Calculated properties

Compound & Case & Theory & Remark & Coverage-induced change in adsorption energy from the clean surface (positive if weaker) [eV] \\
\hline
(CH₃)₂NNH₂ adsorbed on a (111) iridium surface already carrying 3.1 acetylacetonate groups per square nanometer & 1.61 nm² cell, acac: acetylacetonate & optB88-vdW//rev-vdW-DF2 & the same calculation in rev-vdW-DF2 missed its lab check on clean surfaces; the layer has a lower arrangement that the search missed; the search may have missed a lower arrangement of the layer; the clean surface's cell may differ in width; it binds differently on the clean surface & 1.27 \\